DFT results

Calculations on a nanosheet of In2Ga4Te3S3 [Cm] (2-layer-thick film) with rVV10 yield a harmonic average of the effective mass of holes over crystal directions of 0.282 m0. Calculations on silver substituting for rhodium (AgRh) (next to 8 Pt and 4 Rh) in Rh3Pt4Pd [C2/m] (on 1 of 12 sublattice sites) with HSE06 hybrid DFT yield a substitution energy E_sub of 0.32 eV.